Simulation summary

- a shorted capacitor of wurtzite Al0.67Sc0.33N (0001) between Mo(110) electrodes, 8 cation planes thick, ordered alloy with zigzag chains of the rarer cation, bcc Mo strained to fit the film, abrupt single-domain model, with Ru in place of the metal of the electrode's first plane at its top interface, at the top electrode: LDA on r²SCAN+rVV10 geometries (remark: the same calculation in r2SCAN+rVV10 missed its lab check; an electrode reconstructed; includes any change in the interface's bonding) n-type SBH difference between polarization states (away from minus toward the electrode) 0.22 eV